Calculated properties

bare Ru(0001) surface, tricarbonyl(1,3-cyclohexadiene)ruthenium adsorbed on a full inhibitor layer of ethanol (bound by EtOH → C2H5O* + ½ H2; 5.7 per nm²), 1.57 nm² cell, gas at 10 Pa | transition-state theory on r²SCAN+rVV10 (remark: not checked against measurements; it binds more strongly between the inhibitors; rates may be too high at low temperature; with estimated vibrations) | log10 of the equilibrium fractional coverage by the intact molecule at 250 °C, ignoring reactions -10.4